First-principles data

According to HISS, Ga on Ge's site next to a vacancy of Ge in diamond-cubic Ge [Fd-3m] (net spin 1 μB at charge -2 and 0 μB at charge -3) (remark: this method missed its lab check) has a (2-/3-) thermodynamic transition level above the valence band edge of 0.78 eV and a (2-/3-) thermodynamic transition level below the conduction band edge of 0.28 eV.
According to ωB97M-V//ωB97X-D3(BJ), the gas-phase dissociative electron attachment e⁻ + ZnMe(CH2Ph) → ZnMe⁻ + CH2Ph (remark: not checked against measurements) has a thermodynamic energy threshold E_thr at 0 K of 1.82 eV.
At the transition-state theory on rev-vdW-DF2//r2SCAN+rVV10 level, the reaction phenol → C6H5O* + H* (by C-H scission, on the surface's metal atoms) on clean TiN(100) (1.16 nm² cell, gas at 10 Pa) (remark: this method missed its lab check on sticking probabilities; assumes that the H is carried off; with estimated vibrations) shows a log10 of the net turnover frequency in s⁻¹ at 150 °C, neglecting competing reactions of -7.4, a log10 of the net turnover frequency in s⁻¹ at 250 °C, neglecting competing reactions of -6.1, a log10 of the net turnover frequency in s⁻¹ at 350 °C, neglecting competing reactions of -5.2 and a log10 of the net turnover frequency in s⁻¹ at 450 °C, neglecting competing reactions of -4.6.
According to r2SCAN-D4//ωB97X-D3(BJ), the product complex of the gas-phase ligand exchange Rh(C2H4)2(acac) + AlH3 → RhH(C2H4)2 + AlH2(acac) (singlet; acac: acetylacetonate) (remark: not checked against measurements) has a ΔH_298 with respect to the isolated reactants of -261.8 kJ mol⁻¹.